DFT results

Fm-3m Cu(111) on Fmmm Cs2P3(111) / r2SCAN+rVV10 / shortest distance across 2.29 Å / interface dipole 2.86 eV
orthorhombic OsP2 (010) on hexagonal MoSe2 (0001) / r2SCAN+rVV10 with HSE06 band edges / valence offset (film less substrate) -0.657 eV / conduction offset (film less substrate) -0.681 eV